DFT results

CaAgMgSi2 (calcium silver magnesium silicide) in I-4m2
functional: PBEsol
C33: 159.0 GPa
C44: 53.91 GPa
VRH Poisson's ratio: 0.229
speed of sound (longitudinal, polycrystalline): 5.856 km/s
transverse sound velocity v_t of the polycrystalline aggregate: 3.474 km/s
Debye temperature Θ_D from the average sound velocity: 426.6 K

Hf-Ti-Hg compound HfTiHg in P4/nmm
functional: PBEsol
C33: 133.6 GPa
C44: 55.70 GPa
VRH Poisson's ratio: 0.366

Cl1 Li2 O6 Sc1 in R-3
functional: PBEsol
C33: 273.6 GPa
C44: 115.8 GPa
VRH Poisson's ratio: 0.219
speed of sound (longitudinal, polycrystalline): 8.792 km/s
transverse sound velocity v_t of the polycrystalline aggregate: 5.274 km/s
Debye temperature Θ_D from the average sound velocity: 833.2 K

rocksaline MgMoN2, at 3 GPa
functional: r2SCAN
C33: 576.2 GPa
C44: 192.8 GPa
VRH Poisson's ratio: 0.199
speed of sound (longitudinal, polycrystalline): 9.320 km/s
transverse sound velocity v_t of the polycrystalline aggregate: 5.715 km/s
Debye temperature Θ_D from the average sound velocity: 885.4 K